Simulation summary

Formula, Symmetry, Functional, Remark, Result
Na2GeTeO6, P-31c, an optimally tuned hybrid with spin-orbit coupling, -, calculated band gap 6.32 eV
BaCu2Te2, Pnma, r²SCAN+rVV10, -, energy of formation -0.87 eV per atom
MnP-type PdGe, Pnma, r²SCAN+rVV10, -, "resistivity times mean free path 15.6 10⁻¹⁶ Ω m²; resistivity times mean free path, along the best axis 13.4 10⁻¹⁶ Ω m²; resistivity times mean free path, along the worst axis 20.0 10⁻¹⁶ Ω m²; spin polarisation of the current, negative for the minority spin 0.00 %"
Ba2Zn7F18, P-1, TASK, -, calculated excess of the least direct gap over the band gap in TASK 0.04 eV
LiSbO3, R-3, "full matrix elements in PBEsol, on HSE06's bands", -, hole mobility from full matrix elements 1 cm²/(V s)
Hg2BeTe3, Cmc21, DFT-r2SCAN, -, "electronic permittivity 10.37; lowest optical vibration at Γ 22 cm⁻¹; highest vibration at Γ, with the longitudinal shift 440 cm⁻¹; mean frequency of the polar vibrations 67 cm⁻¹"
Gd3ZnAlS7, P63, DFT-r2SCAN, the magnetic order is undecided, net moment 0.00 μB per atom
MoIrSi, Pnma, DFT-r2SCAN, -, shear modulus 136 GPa; Young's modulus 350 GPa